Calculated properties

Task: estimate the HSE06 result for CsGaBiH (P3m1).
Answer: calculated minimum direct energy gap 0.397 eV and hole eff. mass (directional harmonic avg.) 0.059 m_0

Task: estimate the HSE06 result for Pd substituting for Cu in CuO (P42/mmc) (12.5% Pd).
Answer: electronic density of states near the Fermi level (within about 0.4 eV) 0.354 states/eV per atom

Task: estimate the rMS-RPBEl result for the Zr_Sc defect (site 2 of 2) in MgSc4In3 (#51) (1 out of 16).
Answer: electronic density of states near the Fermi level (within about 0.4 eV) 0.781 states/eV per atom

Q: What does HSE06 give for the (100) W6Mo surface (#139) (4.7 Å slab)?
A: The calculated VBM–CBM gap is 0.00 eV.

Task: estimate the r²SCAN result for the Rb_i^0 defect in RbLiTeCl6 (#149) (27 atoms/cell).
Answer: total spin moment per cell 1 μB and largest atomic spin magnetic moment 0.143 μB

Q: What does r²SCAN give for the Ru_i^0 defect in SrRuCoO6 (#149) (27 atoms/cell)?
A: The total spin moment per cell is 2.916 μB and the largest atomic spin magnetic moment is 1.706 μB.

Task: estimate the GAM result for a (001) slab of Ir2O2F3 (slab thickness of about 11 Å, indexed in the ordered cell, F atoms nearest the surface replaced with Cl) (remark: doubtful: the cells may be in different spin or electronic states, so their differences needn't come from the stated change).
Answer: electronic density of states near the Fermi level (within about 0.2 eV) 0.490 states/eV per atom

Task: estimate the r²SCAN+D4 result for the (110) LaCu2F6 surface (#12) (7.4 Å slab).
Answer: largest atomic spin magnetic moment 0.458 μB